| Compound | Symmetry | Method | Mean bond length at the Te site for 2-fold coordination [Å] | Mean bond length at the Se site for 2-fold coordination [Å] |
|---|---|---|---|---|
| monoclinic BiSb$_{3}$STe$_{2}$Se$_{3}$ | Cm | PBE+D3(BJ) | 2.937 | 2.799 |